First-principles data

We ran PBEsol on HSE06 geometries on O on As's site next to Si on Ga's site in zinc-blende GaAs (F-43m) (charge -1, spin 1/2, about Cs symmetry, nucleus: As with 4 Ga at 2.43 to 2.53 Å, 2.53 Å from the atom with the most spin, mean of 2 alike) (remark: this charge is never the stable one; not a gapped ground state in this method) and found that its ⁷⁵As nuclear quadrupole coupling constant is -32.6 MHz and its atomic spin population (Voronoi partitioning) is 0.030 electrons.
We ran DD-RSH-CAM on the Pd$_\text{i}$ defect in rutile GeO$_{2}$ (remark: a lower state may be missing; less sure for a partly filled d or f shell; the host's gap may be too wide; this method missed its lab check) and found that its charge-state transition level (4+/3+) referenced to the VBM is 1.29 eV, its charge-state transition level (4+/3+) under the CBM is 3.90 eV, its charge-state transition level (3+/2+) referenced to the VBM is 2.54 eV, its charge-state transition level (3+/2+) under the CBM is 2.66 eV, its charge-state transition level (2+/+) referenced to the VBM is 3.58 eV and its charge-state transition level (2+/+) under the CBM is 1.62 eV.
We ran r²SCAN on cleavage along the (11$\bar{2}$0) plane of LiO$_{3}$Ta (R3c, No. 161) (LiNbO$_{3}$ prototype, corrugated fracture plane with 0.72 Å of interlocking, O termination on both faces) (remark: not checked against measurements) and found that its unrelaxed cleavage energy (total for both faces) is 5.10 J/m^2, its critical cleavage stress σ$_{c}$ for rigid separation is 34.2 GPa, its opening displacement at peak traction is 0.6 Å and its ideal work of separation per severed bond (no relaxation) is 1.09 eV.
We ran PBEsol on rescaled r2SCAN geometries on a freestanding [110]-oriented nanowire, 0.63 nm in diameter, of Al$_{3}$Os$_{2}$ (I4/mmm, No. 139) (modeled as a periodic Al$_{6}$Os$_{4}$ cell of 10 atoms) (remark: functionals differ widely on its moments) and found that its maximum atomic magnetic moment is 0.00 μB.
When the first transition state in the aqueous cleavage of the Si-O bond of SiF3-OSiH3 (a cluster model of SiO2) by NH2OH (by its O) (3 further explicit waters, etchant at 1 mol/L, associative path; at this point: Si-O forms) is calculated with B3LYP-D4/C-PCM, the Si–O(leaving group) distance is 1.603 Å, the abs(ν$_{imag}$) is 128 1/cm, the length of the partially formed Si-O bond is 2.226 Å and the angle between the forming bond and the leaving-group bond is 84 °.
When Cl-terminated Ge(100)-(2×1) (one Cl on each dimer atom) after adsorption of 0.8 O per nm² (surface unit cell of 1.28 nm²) is calculated with HSE06//r2SCAN+rVV10 (remark: a rebuilt layer, which a real surface needn't reach; r2SCAN+rVV10 missed its lab check on level shifts), the E$_{vac}$(modified) − E$_{vac}$(unmodified), each relative to the potential deep in the slab is 0.06 eV.
When the band of the symmetric Hf-O stretch of OH bonded to Hf (mixed with the bend of OH bonded to Hf; antisymmetric Al-O stretch of OH bonded to two Al; one mode per cell) at the reacting site after the step O-H* + O-Hf(OH)3* → (O)2Hf(OH)2* + H2O (earlier: HfCl4 binds at O-H and loses Cl as HCl, then H2O replaces the grafted group's Cl with OH, releasing HCl (three times)) on hydroxylated α-Al$_{2}$O$_{3}$(0001) surface with 15.3 bridging OH groups per nm² (1.4 nm² supercell) is calculated with rev-vdW-DF2 (remark: such values missed their lab check in r2SCAN+rVV10; the product may have lower forms; less sure, as it couples to atoms that were held), the harmonic wavenumber is 600 1/cm.
When a La$_\text{Hf}$-F$_\text{O}$ pair in monoclinic HfO$_{2}$ (P2$_{1}$/c, No. 14) (charge state +1, total spin 1/2, O site with CN = 3 (avg. O–Hf 2.08 Å), point group ≈ C1) is calculated with PBEsol on HSE06 geometries, the total spin population on the F atoms is 0.00 electrons, the total spin population on the Hf atoms is -0.02 electrons, the total spin population on the La atoms is 0.03 electrons and the total spin population on the O atoms is 0.99 electrons.
We ran LAK with a full core hole on r2SCAN geometries on an O atom (neighbours Zn at 1.99 Å (which has 4 O), Zn at 2.02 Å (4 O), Zn at 2.05 Å (4 O), Zn at 2.20 Å (4 O)) in amorphous ternary oxide containing indium and zinc in a mole ratio of 1 to 5 (quenched sample no. 5, free of defects, convolved with a 1 eV broadening function, energies calibrated on the observed peak of ZnO) (remark: not checked against measurements; a learned potential made the glass) and found that its O K-edge σ$_{abs}$ at peak 1 of 3 is 1.03 Mb, its O K-edge absorption cross section at the 2nd of 3 peaks is 1.05 Mb and its O K-edge absorption cross section at the 3rd of 3 peaks is 0.45 Mb.
We ran GGA-PBEsol on a single Co adatom on Cu(100) with Ru in a quarter of its top layer (remark: not checked against measurements; the added element's arrangement is assumed) and found that its surface migration energy by the hopping mechanism, easiest direction is 1.149 eV and its adatom–surface atom exchange barrier, E$_{ex}$ is 0.792 eV.
When an H atom (neighbours Ga at 1.54 Å (which has 3 O); nearest O at 2.29 and 2.57 Å) at an O vacancy with one H 3.7 Å away (charge -1; as H on metal; the missing O was bonded to 1 In and 2 Ga; the metals nearest to the vacant site are In at 1.5 Å, In at 2.0 Å, In at 2.4 Å, In at 3.3 Å and Ga at 3.3 Å) in amorphous ternary oxide containing indium and gallium in a mole ratio of 1 to 1 is calculated with HSE06 on r2SCAN geometries (remark: such values missed their lab check, which had only other elements; a learned potential made the glass; it may ionize in a larger cell; metals trap two of the electrons, and in HSE06 such forms are almost never as stable as charge +1), the C_Q(²H) is 0.078 MHz and the η$_{Q}$ is 0.09.
When the etch step (*Si)3Si(OH) + HF(g) → (*Si)2SiF(OH) + *SiH (HF breaking the Si-Si back bond) on OH-terminated Si(111) (one OH per top-layer Si) (1.15 nm² supercell) is calculated with HSE06-D3(BJ)//r2SCAN+rVV10 with a CCSD(T) cluster correction (remark: r2SCAN+rVV10 missed its lab check on barriers), the energy barrier from the adsorbed reactants to the transition state is 2.13 eV, the barrier height relative to the separated reactants is 1.46 eV and the backward barrier is 2.15 eV.
We ran r2SCAN+rVV10 on the band of the umbrella of CH3 bonded to Si (3 modes per cell) at the reacting site after the step SiMe3(NMe2) → SiMe3* + NMe2* on bare Al(111) (1.1 nm² cell) (remark: such values missed their lab check in r2SCAN+rVV10; the product may have lower forms) and found that its lowest harmonic frequency in the band is 1237 1/cm and its harmonic vibrational frequency of the band's highest mode is 1250 1/cm.
When indium- and fluorine-doped TiO$_{2}$ anatase (1 In in place of titanium and 1 F in place of oxygen in 16 formula units) (energetically preferred among the configurations studied, free of stress, space group No. 25 (Pmm2), a ≤ b (ideal anatase host axes)) is calculated with r2SCAN+rVV10 (remark: not checked against measurements), the lattice parameter along the a axis is 3.786 Å, the b lattice parameter is 3.787 Å, the lattice constant c is 9.692 Å and the volume per formula unit is 34.74 Å3.
When a surface Zr atom (bonded to 6 O, and to N of the adsorbate; 0.8 Å below the adsorbate-free surface's top heavy atom; one of 2 alike) beside intact adsorbed Ta(NMe2)5 on bare m-ZrO$_{2}$($\bar{1}$11) surface (surface coverage 0.75 nm⁻²) is calculated with r2SCAN ΔSCF on r2SCAN+rVV10 geometries (remark: its lab check passed, but had no case like this; partly dissociated, with a bond stretched by over 18%; its calibration, in a metal, may not carry over; less sure for a transition metal in a compound), the E$_{B}$(Zr 3d5/2) (adsorbate-free surface E$_{vac}$ = 0, calibrated to one experimental line) is 186.57 eV.
We ran r2SCAN+rVV10 on rock salt AlN with Zn on 12.5% of the cation sites and W on 4.17% of the cation sites (stress-free, one quasi-random Al40Zn6W2N48 cell) and found that its ECN(Al) is 5.9, its average bond length l$_{av}$ of Al is 2.028 Å, its ECN(Zn) is 5.8, its average bond length l$_{av}$ of Zn is 2.127 Å, its ECN(W) is 5.6 and its average bond length l$_{av}$ of W is 1.997 Å.
When the K$_\text{Ga}$ defect in β-Ga$_{2}$O$_{3}$ (q = -2, 6-fold coordinated Ga site, host Ga–O bond lengths 1.94–2.07 Å) is calculated with r²SCAN (remark: such values missed their lab check), the initial-state chemical shift of the oxygen 1s binding energy for one atom 2.3 Å from the centre of the defect, referenced to the perfect lattice is -2.06 eV, the mean O 1s BE shift vs. defect-free bulk in the initial-state approximation (2 atoms 2.4 Å from the defect centre, lower-valued of 2 groups at this distance) is -1.79 eV, the O 1s BE shift vs. defect-free bulk in the initial-state approximation (single atom 2.4 Å from the defect centre, higher-valued of 2 environments at this distance) is -1.45 eV, the initial-state O 1s core-level shift (CLS) in binding energy vs. pristine bulk, mean over 2 atoms 2.5 Å from the defect centre is -1.36 eV and the initial-state chemical shift of the oxygen 1s binding energy for one atom 3.0 Å from the centre of the defect, referenced to the perfect lattice is -0.25 eV.
We ran RPBE//rev-vdW-DF2 on the surface reaction Rh(hfac)(CO)$_{2}$* -> Rh(hfac)(CO)* + CO* over the (211) facet of Rh precovered with 5.6 O per nm² (1.78 nm² cell, hfac: hexafluoroacetylacetonate) (remark: the reactant is unbound in this method, so this means little) and found that its E$_{a}$ from the adsorbed reactant is 0.19 eV.
When a H$_\text{i}$-La$_\text{Zr}$ pair in zircon-type O$_{4}$SiZr (charge +1, spin 1/2, about C1 symmetry, nucleus: O with 1 Si at 1.68 Å, 1 Zr at 2.22 Å and 1 La at 2.58 Å, with the most spin) is calculated with HSE (remark: this charge is never the stable one), the ¹⁷O A-tensor eigenvalue of smallest magnitude is 20.0 MHz, the ¹⁷O A-tensor eigenvalue of intermediate magnitude is 21.1 MHz, the principal component of A(¹⁷O) with the largest absolute value is -221 MHz and the core correction A$_{1c}$ to the ¹⁷O Fermi-contact hyperfine coupling is 67.9 MHz.
We ran r2SCAN+rVV10 on the reaction La* + 3 Cl* + HBr(g) → La vacancy + LaCl2Br(g) + HCl(g) at a top La atom (originally bonded to 8 Cl) on (10$\bar{1}$0) LaCl$_{3}$ surface (surface unit cell of 1.96 nm²) (remark: this method missed its lab check on which materials etch) and found that its ΔE$_{rxn}$ per atom removed (overall reaction) is 4.87 eV.
When the elementary step RuCl4* → RuCl3* + Cl* on RuSi(110) (CsCl structure, Ru/Si termination) precovered with 4.1 I nm⁻² (A = 0.97 nm²) is calculated with harmonic transition-state theory on optB88-vdW//rev-vdW-DF2 (remark: the same calculation in rev-vdW-DF2 missed its lab check on clean surfaces' barriers; the saddle has no imaginary mode on a rigid slab; the layer rearranges into a higher form than its reference, and a lower one may exist; may be too fast, as any rise to the separated fragments isn't counted), the log10 of the reactive sticking probability at 300 °C, assuming no blocking by the layer is 0.0.
When an O atom (bonded to 3 In; 2.38 Å from the defect) at an O vacancy holding one H (charge -1; as H on metal; the missing O was bonded to 3 In; nearest metals In at 1.7 Å, In at 1.7 Å, In at 2.2 Å, Zn at 3.1 Å and Zn at 3.3 Å) in underdense amorphous InGaZnO$_{4}$ of density 4.75 g/cm³ is calculated with HSE06 on r2SCAN geometries (remark: such values missed their lab check; a learned potential made the glass; it may ionize in a larger cell; metals trap two of the electrons, and in HSE06 such forms are almost never as stable as charge +1), the oxygen-17 quadrupolar coupling C_Q is 3.84 MHz.
We ran PBE0-D3(BJ) on r2SCAN+rVV10 geometries on the reaction Si-CH3 + H2S → Si-SH + CH4 of one molecule with one Si-CH3 bond in porous organosilica glass (SiCOH) with Me/Si = 2/3 (simulation cell: Si$_{27}$C$_{18}$O$_{45}$H$_{54}$) (minimum over the sampled bonds of this type) (remark: the same calculation in r2SCAN+rVV10 missed its lab check on reaction energies; the glass is a bond-switching model) and found that its E(reacted glass) + E(gas-phase by-product) − E(pristine glass) − E(gas-phase reactant) is -0.74 eV.
When cubic SrTiO3 (Pm-3m) with H on 1.23% of the O sites (6.2×10²⁰ cm⁻³) (periodic array of neutral dopants, at the undoped r2SCAN lattice, no spin-orbit coupling) is calculated with LAK on r2SCAN geometries (remark: not checked against measurements), the number of conduction electrons per impurity atom is 1.